crystal, symmetry, case, theory, remark, electron affinity (EA) [eV]
orthorhombic PtNaCsAs2 (100) surface, #63, thickness t = 13.6 Å, HISS, -, 2.04
Ba2SbSnP, P21/m, "(100) surface, 14.7 Å film", DFT-r2SCAN, -, 2.51
ZnGaNO, Pmc21, "(010) surface, 5.6 Å film", DFT-r2SCAN, -, 4.18
β-strontium cyanamide (10-10) surface, #166, thickness t = 4.6 Å, HISS, -, 1.91
germanium(II) oxide (GeO), -, "Al_Ge defect in a sheet, doped with 12.5% aluminum", HISS, doubtful, 2.88
Cs2AgAuTe2, P-6m2, "(11-20) surface, 9.5 Å film", DFT-r2SCAN, -, 2.03
GeO2, C2/m, "(110) surface, 11.3 Å film", DFT-r2SCAN, -, 5.15
UO2F2, R-3m, "sheet, 1 layer", r²SCAN+rVV10+SOC, -, 6.82